Calculated properties

| Crystal | Space group | Theory | Remark | Result |
|---|---|---|---|---|
| W₃MoS₄Te₃Se | Pm | r2SCAN+D3(BJ) | - | hole mass (harmonic mean over directions) 1.092 m_e; energy of mixing from W3MoS4Se4 and W3MoS4Te4 in the Pm structure -8.526 meV/atom |
| MnCdV₂O₇ | C2 | DFT-PBEsol | not the ground state; doubtful: the result may owe much to the strain of another method's geometry | computed band gap 0.16 eV |